orthorhombic CaIn4 (space group Imma) was studied in r2SCAN meta-GGA, where its plasma frequency equals 5.84 eV, its rms Fermi velocity equals 8.79 ×10⁵ m/s, its resistivity times mean free path equals 13.4 ×10⁻¹⁶ Ω m², its lowest plasma frequency equals 5.45 eV, its highest plasma frequency equals 6.31 eV and its resistivity times mean free path along best axis equals 11.8 ×10⁻¹⁶ Ω m².